First-principles data

Calculations on Sc3Al2BN6 (P3m1, no. 156) with PET-MAD-S 1.6 (machine-learned potential) yield a cell volume per atom of 11.7 Å³/atom.